First-principles data

alpha-zinc diphosphide(001) surface, 13.8-Å-thick slab | GGA-PBEsol | EA: 3.61 eV
monoclinic W$_{2}$MoS$_{5}$Se (Cm), freestanding sheet, 1 layer thick | GGA-PBE (remark: doubtful) | EA: 4.04 eV
orthorhombic ordered Si$_{0.5}$Sn$_{0.5}$(100) surface (Pmma), 16.6 Å thick hydrogen-passivated film | HSE | EA: 3.56 eV
In2PAs (I-42d), (110) surface, 4.3 Å film | GGA-PBEsol | EA: 3.56 eV